{"compound": "Cs2LiTlF6", "space_group": "Fm-3m, No. 225", "method": "DFT (r2SCAN)", "mean Bader basin volume (Cs) [Å³]": 30.2, "mean Bader basin volume (Li) [Å³]": 3.6, "mean Bader basin volume (Tl) [Å³]": 14.5, "mean Bader basin volume (F) [Å³]": 15.0}
{"compound": "In4Ga2Bi", "space_group": "Cmmm, No. 65", "method": "DFT (r2SCAN)", "band centre from the Fermi level (filled shells, Ga 4p) [eV]": -3.76, "electrons per atom (filled shells, Bi 6s)": 1.8, "band centre from the Fermi level (filled shells, Bi 6s) [eV]": -10.65, "electrons per atom (filled shells, Bi 6p)": 3.1, "band centre from the Fermi level (filled shells, Bi 6p) [eV]": -2.69}
{"compound": "BiMgGaS4", "space_group": "Imma, No. 74", "method": "hybrid DFT (HSE06)", "theoretical least direct gap [eV]": 1.66, "theoretical band gap with spin-orbit coupling [eV]": 0.48, "theoretical least direct gap with spin-orbit coupling [eV]": 1.59}
{"compound": "Y5PTe5", "space_group": "C2/m, No. 12", "method": "r2SCAN+rVV10", "elastic constant (C11) [GPa]": 112, "elastic constant (C12) [GPa]": 16.9, "elastic constant (C13) [GPa]": 34.5, "elastic constant (C22) [GPa]": 152, "elastic constant (C23) [GPa]": 17.5, "elastic constant (C33) [GPa]": 113}
{"compound": "CaCo(PO4)2", "space_group": "C2/m, No. 12", "method": "DFT (r2SCAN)", "mean spins with what they induce (Co) [μB]": 2.99}
{"compound": "CdWF6", "space_group": "C2/m, No. 12", "method": "r2SCAN+U+rVV10", "volume [Å³/atom]": 14}
{"compound": "SrMgInAl2", "space_group": "Imm2, No. 44", "method": "DFT (r2SCAN)", "interband ε2 (3 eV)": 20, "interband ε2 (5 eV)": 3.5}
{"compound": "SrCa2MgF8", "space_group": "P2/m, No. 10", "method": "DFT (r2SCAN)", "elastic constant (C44) [GPa]": 23.8, "elastic constant (C55) [GPa]": 24.0, "elastic constant (C66) [GPa]": 53.5, "elastic constant (C15) [GPa]": 7.0, "elastic constant (C25) [GPa]": 4.4, "elastic constant (C35) [GPa]": -6.0}
{"compound": "CoGeSe", "space_group": "P21, No. 4", "method": "r2SCAN shifted to the HSE06 gap", "theoretical onset above band gap [eV]": 0.05, "onset of direct absorption at 10 per μm [eV]": 1.12, "direct absorption at 589 nm [per μm]": 40, "efficiency of an ideal solar cell 0.5 μm thick by direct absorption [%]": 25.7}
{"compound": "Li3Pm2YS6", "space_group": "C2/m, No. 12", "method": "DFT (r2SCAN)", "remark": "4f levels left out", "energy above hull [meV/atom]": 4, "density [g/cm³]": 3.83}
{"compound": "MgPd4Ga2Al", "space_group": "R-3m, No. 166", "method": "DFT (r2SCAN)", "wavelength (dip in reflectance) [nm]": 470, "reflectance (dip in reflectance) [%]": 21}
{"compound": "Sr5O(PO4)3", "space_group": "P63/m, No. 176", "method": "DFT (r2SCAN)", "energy above hull [meV/atom]": 23, "cohesive energy [eV/atom]": 5.73, "density [g/cm³]": 4.06}